crystal & space group & case & theory & remark & result \\
\hline
GePdY & #44 & - & DFT (r2SCAN) & - & mean atomic volume 19.4 Å3/atom \\
ordered Sc0.25Ga0.75N & #8 & - & hybrid DFT (HSE06) & - & calculated lowest direct bandgap 3.46 eV; mass per unit volume 5.31 g cm⁻³; energy above the convex hull of competing phases 133 meV/atom \\
GeSb16Si7Zn8 & #82 & (213) slab & DFT (r2SCAN) & may be polar & surface energy σ 0.69 J/m^2 \\
Nd2ThSi4 & Immm & - & DFT (r2SCAN) & - & enthalpy of formation -0.77 eV/atom \\
Hf3Y & #221 & - & DFT (r2SCAN) & - & bulk modulus K 78 GPa \\
WTe3O12 & P-1 & - & r2SCAN+rVV10 & - & enthalpy of formation -1.35 eV/atom \\
BeLiPd2 & #225 & - & DFT (r2SCAN) & - & calculated band-gap energy 0.00 eV \\
Ag2Sc & #139 & (001) slab & r2SCAN+rVV10 & - & WF 4.52 eV \\